Calculated properties

crystal; case; functional; remark; result
hydrogen-terminated silicon (111) with one Si-H bond per top-layer atom; etch step (*Si)3Si(CH3) + HCl(g) → (*Si)2SiCl(CH3) + *SiH (HCl breaking the Si-Si back bond), cell area 1.15 nm²; r2SCAN+rVV10; -; "length of the newly formed Si–Cl bond in the product 2.10 angstrom; length of the newly formed Si–H bond in the product 1.49 angstrom"
amorphous SiO2 (4.1 F nm⁻²); etch step (*O)3SiF + Cl(g) → (*O)2SiClF + *O• (Cl• breaking the Si-O back bond, from the Si side), four-coordinate silicon site, initial bond distances 1.56 Å to fluorine and 1.61, 1.62 and 1.63 Å to oxygen, 1.45 nm² cell; r2SCAN+rVV10; "one patch of a glass that a learned potential made; one site of one small amorphous model; the surface is metastable, as it has a lower form"; length of the newly formed Si-Cl bond in the product 2.00 angstrom